Calculated properties

Task: estimate the r2SCAN on HSE06 geometries result for an O self-interstitial in α-quartz SiO₂ in P3₂21 (charge +1, spin 1/2, about C1 symmetry, nucleus: Si with 4 O at 1.60 to 1.63 Å, 4.03 Å from the atom with the most spin).
Answer: ∫(ρ↑ − ρ↓) dV over the atom's Voronoi cell 0.000 electrons